DFT results

MS2 predicts that the (100) surface of tetragonal KLiZnS2 (space group I-4m2) (thickness t = 3.9 Å) (remark: doubtful: it includes the strain energy of another functional's geometry) has a surface energy per unit area of 0.40 J m⁻².

PET-OMAD-S (machine-learned potential) gives the (100) surface of monoclinic Sn6Ge3PbSi2 (space group C2) (thickness t = 6.6 Å) a surface energy per unit area of 0.75 J m⁻².

LDA gives the (110) surface of zinc-blende aluminium phosphide (space group F-43m) (thickness t = 3.9 Å) (remark: doubtful: it includes the strain energy of another functional's geometry) a surface energy per unit area of 0.93 J m⁻².

LDA predicts that the (100) surface of Ga2SeS (space group Pmn21) (7.5 Å film) (remark: doubtful: it includes the strain energy of another functional's geometry) has a surface energy per unit area of 0.67 J m⁻².

PET-OMAD-S (machine-learned potential) gives the (110) surface of Heusler Ru2TiSn (thickness t = 6.6 Å) a surface energy per unit area of 2.19 J m⁻².

PBE predicts that the (010) surface of orthorhombic TiW (space group Cmmm) (thickness t = 9.1 Å) has a surface energy per unit area of 2.42 J m⁻².

PET-OMat-S (machine-learned potential) predicts that the (11-20) surface of rhombohedral ZnCdSe2 (space group R3m) (thickness t = 6.2 Å) has a surface energy per unit area of 0.28 J m⁻².

PBE gives the (10-10) surface of trigonal PtNiTe2 (space group P-3m1) (thickness t = 7.2 Å) a surface energy per unit area of 0.33 J m⁻².

PBEsol predicts that the (100) surface of orthorhombic LiAgF2 (space group Pmn2_1) (thickness t = 7.8 Å) (remark: doubtful: it includes the strain energy of another functional's geometry) has a surface energy per unit area of 0.45 J m⁻².

SevenNet-0 (machine-learned potential) predicts that the (10-10) surface of Ti3CN2 (space group P-3m1) (7.9 Å film) has a surface energy per unit area of 2.76 J m⁻².

SevenNet-l3i5 (machine-learned potential) gives the (100) surface of CdO (space group P42/mnm) (6.1 Å film) a surface energy per unit area of 0.45 J m⁻². Experimentally, CdO (Fm-3m) has a mean surface energy of 0.5 J/m² (rough surface enthalpy from heat of dissolution of powder, heat of solution calorimetry).

LDA gives the (100) surface of tetragonal Hg4ZnTe5 (space group I-4m2) (thickness t = 4.6 Å) (remark: doubtful: it includes the strain energy of another functional's geometry) a surface energy per unit area of 0.23 J m⁻².

PBEsol predicts that the (100) surface of SrSnP (space group P4/nmm) (10.8 Å film) has a surface energy per unit area of 0.74 J m⁻².

SevenNet-l3i5 (machine-learned potential) gives the (010) surface of orthorhombic titanium monoselenide (space group Pnma) (thickness t = 5.1 Å) a surface energy per unit area of 0.78 J m⁻².

PBE predicts that the (100) surface of orthorhombic Zn2CdO3 (space group Cmc2_1) (thickness t = 15.4 Å) has a surface energy per unit area of 0.84 J m⁻².

PBE gives the (11-20) surface of rhombohedral Ga2NP (space group R3m) (thickness t = 3.6 Å) a surface energy per unit area of 0.34 J m⁻².

PET-OMat-S (machine-learned potential) gives the (100) surface of monoclinic NiAl2 (space group C2/m) (thickness t = 12.6 Å) a surface energy per unit area of 1.39 J m⁻².

PET-OMAD-S (machine-learned potential) gives the (111) surface of bcc tantalum metal (thickness t = 8.5 Å) a surface energy per unit area of 2.83 J m⁻². When Ta (bcc, Im-3m) is measured, the mean surface energy is 2.8 J/m².

PBE gives the (110) surface of cubic boron nitride (thickness t = 10.3 Å) a surface energy per unit area of 2.77 J m⁻².

SevenNet-0 (machine-learned potential) gives the (001) surface of Ag2CO3 (space group P21/m) (9.8 Å film) a surface energy per unit area of 0.25 J m⁻².

PBEsol gives the (100) surface of tetragonal dimanganese antimonide (space group P4/nmm) (thickness t = 3.9 Å) (remark: not the ground state) a surface energy per unit area of 1.30 J m⁻².

PBE predicts that the (001) surface of MnCoSi (space group Pnma) (6.8 Å film) (remark: doubtful: it includes the strain energy of another functional's geometry) has a surface energy per unit area of 2.51 J m⁻².

PBE predicts that the (010) surface of orthorhombic HfTiN (space group Cmmm) (thickness t = 3.8 Å) has a surface energy per unit area of 2.46 J m⁻².

PBEsol gives the (11-20) surface of rhombohedral Pb2CGe (space group R3m) (thickness t = 8.2 Å) (remark: doubtful: it includes the strain energy of another functional's geometry) a surface energy per unit area of 0.11 J m⁻².